B3LYP predicts that CsLuSn2O6 [Amm2] (at 1.5 GPa) has a computed E$_{gap}$ of 2.95 eV. HSE06 gives a sheet of GeSb2SeTe3 (remark: doubtful: the k-points may have missed a band edge, or a crossing of bands) a computed E$_{gap}$ of 0.47 eV.